Crystal, System, Functional, Remark, "log₁₀ of the net reaction rate per surface site (s⁻¹) at 250 °C, side reactions ignored", "log₁₀ of the net reaction rate per surface site (s⁻¹) at 400 °C, side reactions ignored", "log₁₀ of the net reaction rate per surface site (s⁻¹) at 550 °C, side reactions ignored"
OH-terminated amorphous SiO₂ (4.1 OH nm⁻²), "reaction O-H* + MoO2Cl2 → O-MoO2Cl* + HCl at a full inhibitor layer of 2,2,6,6-tetramethyl-3,5-heptanedione (enol) (bound by Hthd + OH* → C11H19O2* + H2O; 1.4 per nm²), cell footprint 1.45 nm², gas pressure set to 10 Pa", transition-state theory on rev-vdW-DF2//r²SCAN+rVV10, not checked against measurements; one patch of a glass that a learned potential made; the reference layer relaxed to a lower form; the slab has a lower form; with estimated vibrations, -3.9, -3.1, -2.6